Within r2SCAN+rVV10, Cr adatom on free-standing 1H-phase MoS₂ monolayer under 4% biaxial tension with a top-face and a bottom-face S vacancy placed as close as possible (where it lands, in a periodic sheet of 79 atoms) is found to have a highest occupied eigenvalue aligned to the electrostatic vacuum potential on the atom's side of -5.58 eV and an E_LUMO − E_vac (atom side) of -4.94 eV. Within HSE06+rVV10 on r2SCAN+rVV10 geometries, one Nb atom on free-standing monolayer 1H-MoTe2 with two Te vacancies, one in each face and as close as they can be (where it lands, in a periodic sheet of 61 atoms) is found to have a highest occupied eigenvalue aligned to the electrostatic vacuum potential on the atom's side of -4.97 eV and an E_LUMO − E_vac (atom side) of -3.87 eV.